First-principles data

At the LDA level, MgZn2C3N6 [C2/m] (remark: doubtful: it includes the strain energy of another functional's geometry) shows an excess enthalpy over a mechanical mixture of R-3m MgCN2 and R-3m ZnCN2 of 2.291 meV/atom.